## PdPt3Si4 (I4mm)
MACE-MPA-0 (machine-learned potential) results
remark: without LO-TO splitting
highest optical phonon frequency at Γ: 363 cm^-1

## GeSSe, nanosheet, strained -1% along both in-plane axes
PBE+D3(BJ) results
remark: without LO-TO splitting
highest optical phonon frequency at Γ: 361 cm^-1